DFT results

Within r2SCAN, Te7O12F4 in P1, #1 is found to have a mass per unit volume of 5.37 g/cm^3, a signed distance to the hull of all other phases (positive above) of 30 meV per atom and an E_coh of 3.63 eV per atom.
Within r2SCAN, LiZnSbO4 in Imma, #74 is found to have a mh* along the heaviest direction of 43.29 m_e, an energy separation to the next band at the valence band maximum of 0.18 eV, a smallest splitting between the lowest and next conduction bands near the conduction band minimum of 2.32 eV and a minimum VB1–VB2 splitting over states near the VBM of 0.04 eV.
Within HSE06, Na2HgSnS4 in I-42m, #121 is found to have a theoretical band-gap energy of 2.28 eV.
Rb2Nb2OSe5 in P21, #4 was studied in a switching path (energies and Berry phases in r²SCAN+rVV10), where its ideal polarisation reversal field equals 68.6 MV/cm.
Within HSE06, SrGa2Cl8 in I-4 is found to have a theoretical band-gap energy of 5.58 eV.
CaBeC in Pnma, #62 was studied in a fit to the RPA's screening (on r²SCAN's bands), where its screening parameter equals 1.28 Å⁻¹.
Within r²SCAN, of the electrons alone, NaAuS2 in Amm2, #38 is found to have a n of 2.499.
Within HSE06, LiBeAlF6 in P1, #1 is found to have a theoretical minimum direct band gap of 9.67 eV.
Within r²SCAN+rVV10 with independent particles and HSE06's gap, BaSb2S4 in C2/m, #12 is found to have an electronic contribution to the relative permittivity at the independent-particle level of 9.73, a polarization anisotropy of the absorption onset of 0.71 eV, a theoretical maximum solar cell efficiency for a film 500 nm thick of 16.8 % and an absorption coefficient at 589 nm of 11.13 per μm.
Within PBEsol, ZrTc2 in Fd-3m, #227 is found to have a mass per unit volume of 9.55 g/cm^3 and a DOS at the Fermi level of 1.30 per eV per atom.
K2Ge4O7 in R-3m, #166 was studied in r2SCAN, where its theoretical band-gap energy equals 3.75 eV.
Within r2SCAN, Rh7Bi4S4 in C2/m, #12 is found to have a formation energy per atom of -0.40 eV per atom.
PbTeI6 in R3, #146 (gap: HSE06, wavelength: 589, thickness: 500) was studied in PBE with spin-orbit coupling, by independent particles and with the shift to HSE06's gap, where absorption reaches 1 per μm (remark: by direct transitions alone, 0.09 eV above the indirect gap), where its absorption onset (α = 1 μm⁻¹) with SOC equals 1.82 eV.
KMgH3 in Pm-3m (carriers: holes) was studied in a thermal average over PBEsol's bands (fitted to HSE06's), where its hole conductivity effective mass (HSE06 bands) equals 0.698 m_e.
Within HSE06+D3, BaZnAsH in P-3m1, #164 is found to have a volume per atom of 19.8 A^3/atom.
Within rev-vdW-DF2, Na2PdBr6 in P-31m, #162 is found to have a theoretical band-gap energy of 0.59 eV.
Within r²SCAN+U, bunsenite (NiO) is found to have a net spin moment of 0.00 μB per atom.
SbCO2I3 in R32, #155 was studied in r²SCAN+D4, where its formation energy per atom equals -0.67 eV per atom.
Within r²SCAN+rVV10, Al2SnS4 in I4 is found to have a net spin moment of 0.00 μB per atom.
K2PdI2Br4 in C2/m was studied in HSE06, where its theoretical minimum direct band gap equals 1.01 eV.
Within phonons alone in PBEsol, at 300 K, Pa2NiSi3 in P-6m2, #187 is found to have an electron MFP at 300 K of 7.5 nm.
G-phase Mg6Ni16Si7 was studied in r2SCAN, where its formation energy per atom equals -0.53 eV per atom.
Ca3Mg2Au2P4 in P-3m1, #164 was studied in r²SCAN+rVV10, where its LSPR quality factor −ε′/ε″ (λ = 633 nm) equals 0.00, its R at 633 nm equals 34 %, its visible light transmittance of a film 10 nm thick equals 40 % and its absolute reflectance anisotropy between polarizations at 633 nm equals 1 points.
Within r2SCAN, SiN in Pbca, #61 is found to have a formation energy per atom of -0.97 eV per atom.